- Ir(hfac)(ads) + H(ads) → Ir(ads) + Hhfac(ads) on Ir(100), Hhfac: hexafluoroacetylacetone (enol), hfac: hexafluoroacetylacetonate: harmonic transition-state theory on rev-vdW-DF2 (remark: this method missed its lab check on barriers; only an estimate, as no saddle converged) log10 of the forward rate coefficient in s⁻¹ per surface site at 200 °C, for unit coverages of the reactants 1.1, log10 of the forward rate coefficient in s⁻¹ per surface site at 300 °C, for unit coverages of the reactants 3.3, log10 of the forward rate coefficient in s⁻¹ per surface site at 400 °C, for unit coverages of the reactants 4.9, log10 of the reverse rate coefficient in s⁻¹ per surface site at 300 °C, for unit coverages of the reacting species 4.2
- reaction Ru(C2H5)Cp(CO)2* + O* → Ru(CH3CH)Cp(CO)2* + OH* on Ru(10-11): harmonic transition-state theory on RPBE//rev-vdW-DF2 (remark: the barrier may be far too high, as the path may not begin at the reactant's lowest pose) log10 of the forward rate coefficient in s⁻¹ per surface site at 200 °C, for unit coverages of the reactants -3.6, log10 of the forward rate coefficient in s⁻¹ per surface site at 300 °C, for unit coverages of the reactants -0.7, log10 of the forward rate coefficient in s⁻¹ per surface site at 400 °C, for unit coverages of the reactants 1.4
- reaction Pt(CH<sub>3</sub>)<sub>2</sub>(CO)<sub>2</sub>* → Pt(CH<sub>2</sub>)(CH<sub>3</sub>)(CO)<sub>2</sub>* + H* on Si-terminated PtSi(011) (axes b < a < c) precovered with 5.7 I per nm², 1.58 nm² cell: harmonic transition-state theory on optB88-vdW//rev-vdW-DF2 (remark: the same calculation in rev-vdW-DF2 missed its lab check on clean surfaces' barriers; the surface itself rearranges; may be too fast, as any rise to the separated fragments isn't counted) log10 of the forward rate constant in s⁻¹ at 200 °C -14.2, log10 of the forward rate constant in s⁻¹ at 300 °C -9.7, log10 of the forward rate constant in s⁻¹ at 400 °C -6.4, log10 of the reactive sticking coefficient at 300 °C, neglecting site blocking by the layer -22.0
- CH<sub>3</sub>OH(ads) → CH<sub>2</sub>OH(ads) + H(ads) on Mo(110) at a CO precoverage of 12.5 nm⁻², 1.12 nm² cell: harmonic transition-state theory on RPBE//rev-vdW-DF2 (remark: the reactant is unbound in this method, so this means little) log10 of the forward rate constant in s⁻¹ at 200 °C -3.0, log10 of the forward rate constant in s⁻¹ at 300 °C -0.4, log10 of the forward rate constant in s⁻¹ at 400 °C 1.5
- elementary step CH<sub>3</sub>C(CH)O* → CH<sub>3</sub>CCH* + O* at the Co/Si-terminated (110) surface of CoSi<sub>2</sub>: harmonic transition-state theory on r2SCAN+rVV10//rev-vdW-DF2 (remark: the same calculation in rev-vdW-DF2 missed its lab check on barriers) log10 of the forward rate constant in s⁻¹ at 200 °C 8.0, log10 of the forward rate constant in s⁻¹ at 300 °C 8.8, log10 of the forward rate constant in s⁻¹ at 400 °C 9.4, log10 of the reverse rate coefficient in s⁻¹ per surface site at 300 °C, for unit coverages of the reacting species -1.5
- the reaction cyclo[CH2CH2CH2CHCH]* → cyclo[CH2CH2CHCHCH]* + H* on Al/Cu-terminated η2-CuAl(001) (axes b < c < a): harmonic transition-state theory on RPBE//rev-vdW-DF2 log10 of the forward rate constant in s⁻¹ at 200 °C 2.1, log10 of the forward rate constant in s⁻¹ at 300 °C 4.0, log10 of the forward rate constant in s⁻¹ at 400 °C 5.4, log10 of the reverse rate coefficient in s⁻¹ per surface site at 300 °C, for unit coverages of the reacting species 7.0, base-10 logarithm of the reactive sticking coefficient at 300 °C -10.7
- reaction Ni(CH2CHCH2)(Cp)* → Ni(CH2CHCH)(Cp)* + H* on Ni-terminated δ-Ni2Si(100) (axes b < a < c) precovered with 13.4 Si per nm², 1.05 nm² cell: harmonic transition-state theory on rev-vdW-DF2 (remark: this method missed its lab check on clean surfaces' barriers; the surface itself rearranges; may be too fast, as any rise to the separated fragments isn't counted) log10 of the forward rate constant in s⁻¹ at 200 °C -1.9, log10 of the forward rate constant in s⁻¹ at 300 °C 0.8, log10 of the forward rate constant in s⁻¹ at 400 °C 2.7, base-10 logarithm of the reactive sticking coefficient at 300 °C 0.0
- CH<sub>3</sub>CH(CH<sub>3</sub>)OH* dissociation to CH<sub>3</sub>CH(CH<sub>3</sub>)O* and H* on the Rh(111) surface with 1.9 preadsorbed EtCp ligands per nm², 1.57 nm² cell: harmonic transition-state theory on r2SCAN+rVV10//rev-vdW-DF2 (remark: the same calculation in rev-vdW-DF2 missed its lab check on clean surfaces' barriers; the slab's lower magnetic state isn't used; may be too fast, as any rise to the separated fragments isn't counted) log10 of the forward rate constant in s⁻¹ at 200 °C 7.5, log10 of the forward rate constant in s⁻¹ at 300 °C 8.4, log10 of the forward rate constant in s⁻¹ at 400 °C 9.0
- surface step TiF<sub>4</sub>* + H* → TiF<sub>3</sub>* + HF* on the Si/Ti-terminated (131) surface of C54 TiSi<sub>2</sub>, indexed with a < b < c: harmonic transition-state theory on RPBE//rev-vdW-DF2 (remark: the saddle is only one stage's, and another may be higher; DFT didn't follow the whole path) log10 of the forward rate coefficient in s⁻¹ per surface site at 200 °C, for unit coverages of the reactants 2.8, log10 of the forward rate coefficient in s⁻¹ per surface site at 300 °C, for unit coverages of the reactants 4.8, log10 of the forward rate coefficient in s⁻¹ per surface site at 400 °C, for unit coverages of the reactants 6.2, log10 of the reverse rate coefficient in s⁻¹ per surface site at 300 °C, for unit coverages of the reacting species 8.6
- the reaction Ru(acac)3* + H* → Ru(acac)2* + Hacac* on Al-terminated RuAl(100) precovered with 11.2 H per nm², 1.61 nm² cell, Hacac: acetylacetone (enol), acac: acetylacetonate: harmonic transition-state theory on rev-vdW-DF2 (remark: this method missed its lab check on clean surfaces' barriers; the barrier may be far too high, as the path may not begin at the reactant's lowest pose; a lower path, on which other bonds change too, may exist; only an estimate, as no saddle converged; may be too fast, as any rise to the separated fragments isn't counted) log10 of the forward rate coefficient in s⁻¹ per surface site at 200 °C, for unit coverages of the reactants -14.1, log10 of the forward rate coefficient in s⁻¹ per surface site at 300 °C, for unit coverages of the reactants -9.4, log10 of the forward rate coefficient in s⁻¹ per surface site at 400 °C, for unit coverages of the reactants -6.0
- SiFI3(ads) → SiFI2(ads) + I(ads) on Si-terminated Mo5Si3(110): harmonic transition-state theory on r2SCAN+rVV10//rev-vdW-DF2 (remark: the same calculation in rev-vdW-DF2 missed its lab check on barriers) log10 of the forward rate constant in s⁻¹ at 200 °C 10.3, log10 of the forward rate constant in s⁻¹ at 300 °C 10.7, log10 of the forward rate constant in s⁻¹ at 400 °C 10.9, log10 of the reverse rate coefficient in s⁻¹ per surface site at 300 °C, for unit coverages of the reacting species -6.9, base-10 logarithm of the reactive sticking coefficient at 300 °C -0.4
- elementary step HfCl<sub>4</sub>(ads) + SiCl<sub>3</sub>(ads) → HfCl<sub>3</sub>(ads) + SiCl<sub>4</sub>(ads) on Si-terminated HfSi(210) (b < c < a axis setting): harmonic transition-state theory on rev-vdW-DF2 (remark: this method missed its lab check on barriers; further bonds break past the saddle) log10 of the forward rate coefficient in s⁻¹ per surface site at 200 °C, for unit coverages of the reactants -11.0, log10 of the forward rate coefficient in s⁻¹ per surface site at 300 °C, for unit coverages of the reactants -6.5, log10 of the forward rate coefficient in s⁻¹ per surface site at 400 °C, for unit coverages of the reactants -3.4, log10 of the reverse rate coefficient in s⁻¹ per surface site at 300 °C, for unit coverages of the reacting species 13.1
- elementary step SiF<sub>3</sub>N(CH<sub>3</sub>)<sub>2</sub>* → SiF<sub>2</sub>N(CH<sub>3</sub>)<sub>2</sub>* + F* at the Si/Ti-terminated (0001) surface of Ti<sub>5</sub>Si<sub>3</sub>: harmonic transition-state theory on r2SCAN+rVV10//rev-vdW-DF2 (remark: the same calculation in rev-vdW-DF2 missed its lab check on barriers; run without spin, with rev-vdW-DF2's change with spin added; the program warned about an electronic state; the barrier may be too low, as DFT didn't follow the whole path) log10 of the forward rate constant in s⁻¹ at 200 °C 11.2, log10 of the forward rate constant in s⁻¹ at 300 °C 11.5, log10 of the forward rate constant in s⁻¹ at 400 °C 11.7, log10 of the reverse rate coefficient in s⁻¹ per surface site at 300 °C, for unit coverages of the reacting species -1.8, base-10 logarithm of the reactive sticking coefficient at 300 °C 0.0
- TaCl<sub>5</sub>(a) → TaCl<sub>4</sub>(a) + Cl(a) on Al-terminated Al<sub>3</sub>Ta(110) predosed to a coverage of 4.3 I atoms/nm², 1.4 nm² cell: harmonic transition-state theory on optB88-vdW//rev-vdW-DF2 (remark: the same calculation in rev-vdW-DF2 missed its lab check on clean surfaces' barriers) log10 of the forward rate constant in s⁻¹ at 200 °C 6.9, log10 of the forward rate constant in s⁻¹ at 300 °C 7.9, log10 of the forward rate constant in s⁻¹ at 400 °C 8.6
- CHNH(a) → CH(a) + NH(a) at the Al-terminated NiAl(100) surface: harmonic transition-state theory on RPBE//rev-vdW-DF2 log10 of the forward rate constant in s⁻¹ at 200 °C 2.5, log10 of the forward rate constant in s⁻¹ at 300 °C 4.5, log10 of the forward rate constant in s⁻¹ at 400 °C 5.9, log10 of the reverse rate coefficient in s⁻¹ per surface site at 300 °C, for unit coverages of the reacting species 1.7
- elementary step CH<sub>2</sub>CHCHCH* → CHCHCHCH* + H* at the Hf/N-terminated (100) surface of HfN: harmonic transition-state theory on rev-vdW-DF2 (remark: this method missed its lab check on barriers) log10 of the forward rate constant in s⁻¹ at 200 °C 2.9, log10 of the forward rate constant in s⁻¹ at 300 °C 4.6, log10 of the forward rate constant in s⁻¹ at 400 °C 5.9, log10 of the reverse rate coefficient in s⁻¹ per surface site at 300 °C, for unit coverages of the reacting species 5.7
- reaction NiCp(NO)* → Ni(Cp)* + NO* on Si-terminated NiSi2(111) precovered with 7.8 Cl per nm², 1.15 nm² cell: harmonic transition-state theory on RPBE//rev-vdW-DF2 (remark: an adsorbed state may be short-lived; the surface itself rearranges; the layer rearranges into a higher form than its reference, and a lower one may exist; only an estimate, as no saddle converged; may be too fast, as any rise to the separated fragments isn't counted; the reactant is unbound in this method, so this means little) log10 of the forward rate constant in s⁻¹ at 200 °C -20.0, log10 of the forward rate constant in s⁻¹ at 300 °C -14.7, log10 of the forward rate constant in s⁻¹ at 400 °C -11.0
- reaction (Cp)* → cyclo[CCHCHCHCH]* + H* on Sc/Si-terminated ScSi(010) (axes c < a < b): harmonic transition-state theory on RPBE//rev-vdW-DF2 log10 of the forward rate constant in s⁻¹ at 200 °C -4.1, log10 of the forward rate constant in s⁻¹ at 300 °C -1.2, log10 of the forward rate constant in s⁻¹ at 400 °C 0.8, log10 of the reverse rate coefficient in s⁻¹ per surface site at 300 °C, for unit coverages of the reacting species 2.2
- CH<sub>3</sub>C(ads) → CH<sub>2</sub>C(ads) + H(ads) on NiSi(010) (Ni/Si termination, b < a < c): harmonic transition-state theory on rev-vdW-DF2 (remark: this method missed its lab check on barriers) log10 of the forward rate constant in s⁻¹ at 200 °C 7.7, log10 of the forward rate constant in s⁻¹ at 300 °C 8.5, log10 of the forward rate constant in s⁻¹ at 400 °C 9.1, log10 of the reverse rate coefficient in s⁻¹ per surface site at 300 °C, for unit coverages of the reacting species 6.6
- MoO<sub>2</sub>* → MoO* + O* on Si-terminated tetragonal MoSi<sub>2</sub>(112) with 16.9 preadsorbed Si atoms/nm², 1.24 nm² cell: harmonic transition-state theory on r2SCAN+rVV10//rev-vdW-DF2 (remark: the same calculation in rev-vdW-DF2 missed its lab check on clean surfaces' barriers; the surface itself rearranges; the layer rearranges into a lower form than its reference; the layer has a lower arrangement that the search missed; the barrier may be far too high, as the path may not begin at the reactant's lowest pose; the saddle has no imaginary mode on a rigid slab; counts from the reactant's rearranged layer) log10 of the forward rate constant in s⁻¹ at 200 °C 8.2, log10 of the forward rate constant in s⁻¹ at 300 °C 8.9, log10 of the forward rate constant in s⁻¹ at 400 °C 9.5, log10 of the reverse rate coefficient in s⁻¹ per surface site at 300 °C, for unit coverages of the reacting species 7.6
- reaction Rh(CO)* → Rh* + CO* on Si-terminated MnP-type RhSi(011) (axes b < a < c) precovered with 15.2 Si per nm², 1.58 nm² cell: harmonic transition-state theory on RPBE//rev-vdW-DF2 (remark: the surface itself rearranges) log10 of the forward rate constant in s⁻¹ at 200 °C -3.2, log10 of the forward rate constant in s⁻¹ at 300 °C -0.6, log10 of the forward rate constant in s⁻¹ at 400 °C 1.3
- the reaction SiH3Cl* → SiH3* + Cl* on Si-terminated Mo3Si(110) precovered with 17.0 O per nm², 1.35 nm² cell: harmonic transition-state theory on rev-vdW-DF2 (remark: this method missed its lab check on clean surfaces' barriers; the surface itself rearranges; the layer rearranges into a lower form than its reference; it may split as it lands; the layer has a lower arrangement that the search missed; the barrier may be too high, as the path starts above the reactants' lowest state; counts from the reactant's rearranged layer; the top may be too high, as its layer is in a higher form than the reactant's; the search may have missed a lower arrangement of the layer; may include a further rebuilding of the surface) log10 of the forward rate constant in s⁻¹ at 200 °C -19.0, log10 of the forward rate constant in s⁻¹ at 300 °C -13.7, log10 of the forward rate constant in s⁻¹ at 400 °C -10.0
- elementary step AlHI<sub>2</sub>* → AlI<sub>2</sub>* + H* on the Al/Cu-terminated θ-CuAl<sub>2</sub>(101) surface: harmonic transition-state theory on r2SCAN+rVV10//rev-vdW-DF2 (remark: the same calculation in rev-vdW-DF2 missed its lab check on barriers) log10 of the forward rate constant in s⁻¹ at 200 °C 10.0, log10 of the forward rate constant in s⁻¹ at 300 °C 10.5, log10 of the forward rate constant in s⁻¹ at 400 °C 10.8, log10 of the reverse rate coefficient in s⁻¹ per surface site at 300 °C, for unit coverages of the reacting species 9.5, base-10 logarithm of the reactive sticking coefficient at 300 °C 0.0
- bond cleavage in Ta(CH<sub>3</sub>O)<sub>5</sub>(NH<sub>3</sub>)* yielding Ta(CH<sub>3</sub>O)<sub>5</sub>(NH<sub>2</sub>)* + H* on ε-TaN(10-11) terminated by N atoms: harmonic transition-state theory on RPBE//rev-vdW-DF2 (remark: the barrier may be too low, as DFT didn't follow the whole path) log10 of the forward rate constant in s⁻¹ at 200 °C 2.2, log10 of the forward rate constant in s⁻¹ at 300 °C 4.0, log10 of the forward rate constant in s⁻¹ at 400 °C 5.3, log10 of the reverse rate coefficient in s⁻¹ per surface site at 300 °C, for unit coverages of the reacting species 3.1
- reaction NiO(iPr-dad)* → NiO* + iPr-dad* on Ni(111), iPr-dad: 1,4-diisopropyl-1,4-diazabutadiene: harmonic transition-state theory on RPBE//rev-vdW-DF2 log10 of the forward rate constant in s⁻¹ at 200 °C -1.1, log10 of the forward rate constant in s⁻¹ at 300 °C 1.4, log10 of the forward rate constant in s⁻¹ at 400 °C 3.1, log10 of the reverse rate coefficient in s⁻¹ per surface site at 300 °C, for unit coverages of the reacting species 8.5